DFT results

With HSE, we obtain for FeNi₅W₂ in I4/mmm, No. 139 a N(E) within ~0.4 eV of EF of 0.891 states/eV per atom.
With GGA-PBEsol, we obtain for Y₂IrPd₃Ga₄ in P4̄m2, No. 115 a N(E) within ~0.4 eV of EF of 0.534 states/eV per atom.